Computed values

We ran r²SCAN+rVV10 on a Cl atom (bonded to In of the surface) of reacted Cl2 (split into Cl (on In) and Cl (on P)) on clean InP(110) slab (coverage 0.68 per nm²) (remark: other products may be lower) and found that its bond length Cl-In (to the surface) is 2.37 Å and its height above the adsorbate-free surface's top heavy atom is 1.7 Å.
When a surface Cl atom (bonded to In of the adsorbate; 2.9 Å above the adsorbate-free surface's top heavy atom) beside reacted InMe3 (split into C2H6ClIn (with Cl from the slab, with no bond to the surface) and CH3 (on Si)) on Si(111), with one Cl on each top Si atom (coverage 0.87 per nm²) is calculated with r²SCAN+rVV10 (remark: other products may be lower), the bond length Cl-In (to the adsorbate) is 2.40 Å.